Calculated properties

Formula & Symmetry & Theory & 450 nm reflectance [%] & 550 nm reflectance [%] & 633 nm reflectance [%] & 650 nm reflectance [%] \\
\hline
Cu1 Hf1 Mo1 Ti1 & F4̄3m, No. 216 & r2SCAN & 52 & 58 & 59 & 60 \\